DFT results

Compound, Symmetry, Case, Method, Remark, Result
V_O in TiN(001)/a-Ta2O5/TiN(001) with 5.2 additional O/nm², -, "interface 2, 1.9 Å from the electrode's outermost plane, site bonded to 1 Ta and 1 Ti, 8.6×10¹³ /cm²", HSE, one site in one model; only metastable here, number of electrons transferred from the defect to the electrode (Bader) 0.81
vacant O site near the amorphous HfO2/monolayer WS2 interface, -, "distance to interface 1 = 5.2 Å, in a-HfO2, Hf coordination number 4", HSE06+D3(BJ), one site in one model; one charge is only metastable; includes a wider rearrangement of the stack; not converged with the cell's size; a lower structure may be missing; this method missed its lab check; includes rebonding, "mass-weighted atomic displacement on charge capture or emission, ΔQ (+2/0) 42.1 amu^½ Å"
CuAl2 (copper dialuminide), I4/mcm, "freestanding 0.83-nm-diameter nanowire oriented along the [001] direction, modeled as a periodic Al12Cu6 cell of 18 atoms", r²SCAN, -, N_broken/N_bulk for bonds no longer than 3.06 Å in the ideal cut 31 %; share of atoms with fewer nearest neighbours than in the bulk (ideal cut) 78 %
tetragonal P42/nmc Hf0.5Zr0.5O2 with Ga substituting 6.25% of the cation sites and F substituting 3.12% of the anion sites, -, "relaxed lattice parameters and positions (zero stress), one Hf15Zr15Ga2O62F2 SQS, no configurational averaging", r2SCAN+rVV10, not checked against measurements, shortest cell edge in the pseudocubic setting 5.061 Å; length of the middle pseudocubic axis 5.065 Å; longest pseudocubic axis 5.205 Å
anatase-type TiO2 with Ti-site co-doping by 4 Sc and 4 Ta per 8 formula units, -, "minimum-energy configuration among those examined, no residual stress, sp. gr. P2/c, anatase parent-cell axes (a ≤ b), monodomain at constant strain and 0 K", r2SCAN+rVV10 with PBEsol's Born charges and ε∞, this method missed its lab check, "large-signal εr (E ∥ b, ±1 MV/cm) 15.7; b-axis polarization induced by an electric field of 1 MV/cm 1.30 μC/cm2; energy stored per unit volume in a 1 MV/cm field parallel to b 0.65 J/cm³"
gas-phase dissociation Co(NH2)(chd)⁺ → Co(chd) + NH2⁺, -, "chd: 1,3-cyclohexadiene", ωB97M-V//ωB97X-D3(BJ), not checked against measurements; a ground state's spin is unsure, dissociation energy D_0 8.28 eV
amorphous In-Ga-Zn oxide (In:Ga:Zn = 2:3:1), -, "O atom (bonded to 3 Ga; 3.95 Å from the defect) at interstitial H (charge -1; as a hydroxyl; nearest metals Zn at 2.4 Å, In at 2.5 Å, In at 2.5 Å, In at 2.6 Å and In at 2.9 Å)", LAK on r2SCAN geometries, "such values missed their lab check; a learned potential made the glass; metals trap two of the electrons, and in HSE06 such forms are almost never as stable as charge +1; includes a lasting rearrangement of the glass", ¹⁷O quadrupole coupling C_Q (eQV_zz/h) 6.11 MHz
diffusion of the Si self-interstitial along the (011) twin boundary in C54 TiSi2, -, with a the shortest axis and c the longest, RPBE, not checked against measurements, "Em along [100] 0.64 eV; Em along [01-1] 0.36 eV; excess migration barrier over bulk for the easiest direction 0.28 eV; migration barrier in the easiest direction minus the bulk's, plus the segregation energy -0.90 eV"
amorphous SiO2 with 4.1 Si-CH3 per nm², -, "(dimethylamino)trimethylsilane adsorbed, 1.45 nm² cell", ωB97M-V//r2SCAN+rVV10, not checked against measurements; one patch of a glass that a learned potential made; the slab may have a lower form, energy change on adsorption of the intact molecule (negative if bound) -0.68 eV
"a 4-atom Al cluster on TiN(111), with a full layer of NH in the places of the next N", -, unreacted with the surface, r2SCAN+rVV10, this method missed its lab check; an idealized termination, energy of the heaped or upright form less the flat-lying form -0.80 eV
initial intermediate in aqueous-phase Si–O bond breaking by OH⁻ in the SiF3–OSi(OH)F2 cluster model of SiO2, -, "3 further explicit waters, etchant at 1 mol/L, associative path; at this point: adduct", B3LYP-D4/C-PCM, -, distance between the central Si and the leaving O 1.629 Å
the reaction H2* → 2 H* on Ru(0001) precovered with 11.8 O per nm², -, 1.02 nm² cell, RPBE//rev-vdW-DF2, "not checked against measurements; a stray imaginary mode, so a lower structure may lie near", ΔEr (each adsorbed species calculated separately) 0.02 eV
Bi_S point defect in suspended monolayer 1T-HfS2, -, -, rev-vdW-DF2, "a lower bound, as the guest's own compounds aren't counted; not checked against measurements", "zero-charge defect formation energy, hafnium-rich growth conditions, solid Bi as reference phase 1.11 eV; zero-charge defect formation energy, sulfur-rich growth conditions, solid Bi as reference phase 3.47 eV"
"m-HfO2 (P21/c) with Zr on 25% of cation sites, arranged so the dopants fill neighbouring cation planes in turn, the planes normal to the polar phase's b axis", -, Hf24Zr8O64 cell at its equilibrium lattice parameters, HSE, -, calculated bandgap (counting any defect levels) 5.57 eV
wurtzite CoO(0001) with 5.7 bridging OH per nm² (a model of cobalt's native oxide), -, "reaction Ru(tmm)(CO)3 → C7H5O3Ru* + H* (by C-H scission, and then H2O leaves to the gas; Ru(tmm)(CO)3 = tricarbonyl(trimethylenemethane)ruthenium) at a full inhibitor layer of acetylacetone (enol) (bound by Hacac + OH* → C5H7O2* + H2O; 2.8 per nm²), less one molecule per cell,, 1.40 nm² cell", rev-vdW-DF2//r2SCAN+rVV10, not checked against measurements; an unconfirmed saddle; other bonds change too; this method nearly closes the oxide's gap, "ΔE‡ relative to the separated reactants 0.20 eV; activation barrier from the adsorbed state 0.68 eV; ΔETS, inhibited minus uninhibited surface, each at its best site -0.13 eV"
gaseous GaHF2, -, name: difluorohydridogallium, ωB97M-V//ωB97X-D3(BJ), -, vertical ionization potential 13.31 eV
Pca2_1 ZrO2 (111) slab in vacuum (5 cation layers), -, "c as the polar axis, uptake of 1 H2O per surface in a 46 Å² cell", r2SCAN+rVV10, not checked against measurements; it may have no barrier to the lower form; only metastable, average bond length d_avg in cation layer 1 counted from the face on the positive side of the polarization 2.121 Å; average bond length d_avg in cation layer 2 counted from the face on the positive side of the polarization 2.138 Å; average bond length d_avg in cation layer 3 counted from the face on the positive side of the polarization 2.135 Å; average bond length d_avg in cation layer 4 counted from the face on the positive side of the polarization 2.135 Å; average bond length d_avg in cation layer 5 counted from the face on the positive side of the polarization 2.127 Å
"InGaZnO4 (amorphous, quench rate = 3 K/ps)", -, "Ga atom (bonded to 4 O; 2.40 Å from the defect) at interstitial H (charge +1; as a hydroxyl; nearest metals Zn at 2.3 Å, Ga at 2.4 Å, In at 2.5 Å, In at 2.8 Å and Zn at 3.0 Å)", r²SCAN, such values missed their lab check; a learned potential made the glass; includes a lasting rearrangement of the glass, C_Q(⁷¹Ga) -20.7 MHz; quadrupolar asymmetry parameter ηQ 0.51
gas-phase silylation ScCp2Cl + SiH4 → Sc(SiH3)Cp2 + HCl, -, -, PBE0-D3(BJ)//ωB97X-D3(BJ), not checked against measurements, enthalpy of reaction at 298 K 186.5 kJ/mol
gas-phase dissociative electron attachment e⁻ + [Cu(iPr-amd)]2 → Cu(iPr-amd)⁻ (rearranged) + Cu(iPr-amd), -, "iPr-amd: N,N'-diisopropylacetamidinato", ωB97M-V//ωB97X-D3(BJ), not checked against measurements, minimum energy thermochemically required for the reaction at 0 K 3.33 eV
Nb, Im-3m, "interstitial C, under 1 bar each of CH4 and H2, if no compound forms", PBEsol on rescaled r2SCAN geometries, "the same calculation in r2SCAN missed its lab check on heats of solution; beyond the dilute limit, so only a formal value", log10 of the carbon solubility (atoms per host atom) at 100 °C 4.7; log10 of the carbon solubility (atoms per host atom) at 400 °C 5.1; log10 of the carbon solubility (atoms per host atom) at 800 °C 5.6
tetragonal P42/nmc Hf0.5Zr0.5O2 with Ga substituting 3.12% of the cation sites and F substituting 1.56% of the anion sites, -, "relaxed lattice parameters and positions (zero stress), one Zr16Hf15GaO63F SQS, no configurational averaging", r2SCAN+rVV10, -, "Q_Bader(Ga), mean 2.00 e; Q_Bader(Hf), mean 2.74 e; Q_Bader(Zr), mean 2.70 e; Q_Bader(O), mean -1.36 e; Q_Bader(F), mean -0.81 e"
polar o-phase of Hf0.5Zr0.5O2 (Pca2₁), -, "Hf16Zr16O64 SQS (one configuration), (011) film, in-plane strain -1% biaxial, single domain, long axis labelled 1, polarization axis labelled 3 with its sense taken from the fluorite parent", GGA-PBEsol, not checked against measurements, stiffness matrix element C11 411 GPa; stiffness matrix element C22 404 GPa; stiffness matrix element C33 385 GPa; stiffness matrix element C23 137 GPa; stiffness matrix element C13 130 GPa; stiffness matrix element C12 167 GPa
amorphous phase of Al2O3, -, "one N2 molecule, diffusion bottleneck in a single cell, its center 0.73 Å from the closest atom of the guest-free glass, closest contact d(N–O) = 1.95 Å", r2SCAN on r2SCAN+rVV10 geometries, "not checked against measurements; a learned potential made the glass; bonds of the glass change; for the intact gas, which may also react with the glass; the gas is partly an ion, which semilocal DFT favours; one of the path's saddles is unconfirmed, so the barrier may be too low; a lower path may be missing", "permeation barrier (highest point on the lowest-barrier path through the glass, relative to the free gas) 5.29 eV; Ea for diffusion (highest transition state on the easiest route through the glass vs. the most stable site) 4.27 eV"
1T-tantalum carbosulfide, -, r²SCAN geometry, PBEsol + Boltzmann transport with a constant mean free path, "the same calculation in r2SCAN missed its lab check; without dispersion, so weakly bound layers or chains may lie too far apart; the mean Hall coefficient's sign depends on the scattering that is assumed; so anisotropic that a polycrystal's value can lie far from the mean; numerically unsure, as it hardly conducts in one direction", effective carrier density derived from the magnitude of the averaged Hall coefficient at 295 K 1.54 ×10²² cm⁻³
gas-phase reaction Si(CH3)3(N(CH3)2) + Si(NH2)4 → Si(CH3)3(NH2) + Si(NH2)3(N(CH3)2), -, second reactant: a molecular model of an amino group; surface modeled: silicon nitride, PBE0-D3(BJ)//ωB97X-D3(BJ), not checked against measurements, "ΔHTS (298 K, singlet, step 2 of 2, vs. separated reactants) 101.8 kJ/mol"
non-crystalline In–Ga–Zn oxide with [In]:[Ga]:[Zn] = 1:3:6, -, "O atom (neighbours Zn at 1.88 Å (which has 4 O), Zn at 1.99 Å (4 O), Zn at 2.03 Å (4 O), Zn at 2.09 Å (4 O); 3.8 Å from the defect) at an O vacancy (charge 0; the missing O was bonded to 2 Ga and 2 Zn; nearest metals Ga at 1.4 Å, Ga at 1.6 Å, Zn at 2.1 Å, Zn at 2.5 Å and Zn at 3.3 Å), 1 eV broadening, energies calibrated against the measured ZnO peak", r2SCAN with a full core hole, not checked against measurements; a learned potential made the glass, cross section at the 1st of 3 maxima in the O K-edge NEXAFS spectrum 0.96 Mb; O K-edge absorption cross section at the 2nd of 3 peaks 0.92 Mb; O K-edge NEXAFS cross section at the 3rd of 3 maxima 0.49 Mb
H3O⁺-assisted cleavage of the Ge–Si bond by HF in water for the Ge(SiH3)(OH)2-SiH3 cluster model of SiGe, -, "explicit solvation by 3 extra waters, 1 molar etchant in preassociated form, associative channel", LC-ωPBE-D3(BJ)/SMD//B3LYP-D4, this method missed its lab check; ωB97M-V's barriers for Ge and SiGe are far above those from measured etch rates, largest free energy barrier at 25 °C measured from the reactants or any preceding minimum 175.1 kJ/mol; log10 of the Eyring rate constant per bond (s⁻¹) at 25 °C and 1 M preassociated etchant -17.9
the second transition state in the aqueous cleavage of the Si-N bond of Si(NHSiH3)3-NH2 (a cluster model of silicon nitride) by HO2⁻ (keeping its O-O bond), -, "3 further explicit waters, etchant at 1 mol/L, associative path; at this point: H transfer", ωB97M-V/SMD//B3LYP-D4, -, Wiberg bond index of the Si–N bond to the leaving group 0.59; IAO atomic charge at the Si centre 1.70 e; IAO partial charge of the leaving nitrogen atom -0.86 e
gas-phase dissociation (CF3)2CHOH⁻ (rearranged) → (CF3)2COH + H⁻, -, parent molecule: hexafluoroisopropanol, ωB97M-V//ωB97X-D3(BJ), not checked against measurements, dissociation energy D_0 3.43 eV
RhAl (rhodium aluminide), Pm-3m, "freestanding 1.05-nm-thick (110)-oriented thin film, thickness: 5 atomic layers, top-side adsorbate: ordered O at 8 atoms/nm², temperature: 300 K, transport direction: [001], partitioning: atomic-sphere projection", r²SCAN, -, "G_ads/G_total (ballistic, adsorbed O) 5.3 %; layer-resolved ballistic conductance fraction (layer 1 from the top, mixed Al–Rh plane) 26.3 %; layer-resolved ballistic conductance fraction (layer 2 from the top, mixed Al–Rh plane) 18.2 %; layer-resolved ballistic conductance fraction (layer 3 from the top, mixed Al–Rh plane) 12.2 %; layer-resolved ballistic conductance fraction (layer 4 from the top, mixed Al–Rh plane) 14.2 %; layer-resolved ballistic conductance fraction (layer 5 from the top, mixed Al–Rh plane) 23.9 %"
an antiparallel bilayer of HfSe2 on GaSe in AbbA CbA stacking, -, "sites lettered from the bottom, anions in capitals, strained to a common lattice", rev-vdW-DF2, not checked against measurements, ΔV (top vacuum − bottom vacuum) -44.8 mV; in-plane rigid-layer mode frequency 14.9 cm⁻¹; out-of-plane rigid-layer mode frequency 26.3 cm⁻¹